{"compound": "tetragonal Ta3Mo4Cr", "space_group": "P4/mmm", "method": "SevenNet-0 (machine-learned potential)", "K_0 [GPa]": 224}
{"compound": "orthorhombic SrFe2ZrO6", "space_group": "Pmn2_1", "method": "CHGNet 0.3.0 (machine-learned potential)", "remark": "not the ground state", "K_0 [GPa]": 130}
{"compound": "monoclinic YSc3Al2N6", "space_group": "Cm", "method": "MACE-MPA-0 (machine-learned potential)", "K_0 [GPa]": 156}
{"compound": "hexagonal MnIr3", "space_group": "P6_3/mmc", "method": "SevenNet-0 (machine-learned potential)", "remark": "not the ground state", "K_0 [GPa]": 240}
{"compound": "monoclinic Y6AsBi5", "space_group": "C2/m", "method": "SevenNet-l3i5 (machine-learned potential)", "K_0 [GPa]": 54}
{"compound": "tetragonal Zr6PdIn", "space_group": "I4/mmm", "method": "PBEsol", "K_0 [GPa]": 110}
{"compound": "tetragonal MgBePbGeP4", "space_group": "I-4", "method": "r2SCAN", "K_0 [GPa]": 71}
{"compound": "InN", "space_group": "P42/mnm", "method": "PBEsol", "K_0 [GPa]": 125, "lab value": "InN (wurtzite, P63mc): bulk modulus 140 GPa (300 K, adiabatic, derived from measured elastic constants)"}